Simulation summary

At the PBEsol level, the (010) surface of GeSi2 [Imma] (5.8 Å film, hydrogen-capped) shows an electron affinity of 3.3 eV.
At the HSE06 level, the (110) surface of zinc-blende GaSb [F-43m] (13.2 Å film) shows an electron affinity of 3.9 eV. Measurements on the (110) surface of GaSb (F-43m) find an electron affinity of 4.06 eV (single crystal, (110) face, photoelectric threshold minus gap).
According to HSE06@PBE, the (010) surface plane of InGaAl2P4 [Cm] (6.0 Å film) has an electron affinity of 4.7 eV.
At the PBEsol level, a nanosheet of Si3H (with F for the outermost H) shows an electron affinity of 5.7 eV.
At the PBEsol+D3 level, a nanosheet of BiSb3S3Te3 [Cm] (1 layer) (remark: doubtful) shows an electron affinity of 4.6 eV.
At the PBEsol level, the (110) surface of chalcopyrite AgGaSe2 [I-42d] (4.3 Å film) shows an electron affinity of 3.7 eV.
At the r2SCAN+D3(BJ) level, the (100) surface plane of Zn5S4Te [I-4m2] (7.8 Å film) (remark: doubtful: the cells may differ in a second way, such as a distortion that only some of them made, so their differences needn't come from the stated change) shows an electron affinity of 3.3 eV.
At the HSE06@PBE level, the (001) surface plane of KNa2AuO2 [Pnnm] (5.9 Å film) shows an electron affinity of 2.1 eV.
According to PBE, the (10-11) surface of BaGe3 [P63/mmc] (3.8 Å film) has an electron affinity of 3.1 eV.
According to PBE, the (110) surface of Ba2Te3 [I41md] (9.4 Å film) has an electron affinity of 3.4 eV.
According to PBEsol, the (100) surface plane of Ga5P2As3 [Imm2] (7.9 Å film) has an electron affinity of 4.1 eV.
According to HSE06, a thin (100)-oriented layer of hafnium dioxide (HfO2) (about 9 Å thick, with Zr for the outermost Hf) has an electron affinity of 1.5 eV.
At the PBEsol level, a thin (001)-oriented layer of SnGeO4 (about 8 Å thick ({101} on the underlying tetragonal axes), with Se for the outermost O) shows an electron affinity of 5.3 eV.
At the PBEsol level, the (100) surface of stishovite (SiO2) [P42/mnm] (10.5 Å film) shows an electron affinity of 3.9 eV. Experimentally, SiO2 (amorphous) has an electron affinity of 0.9 eV (300 K, approximate).
At the PBE+D3(BJ) level, a sheet of Hf3ZrS4Se4 [Pm] (2 layers) shows an electron affinity of 5.2 eV.
At the r2SCAN+rVV10 level, a nanosheet of SnSb2Te4 [R-3m] (1 layer) shows an electron affinity of 4.2 eV.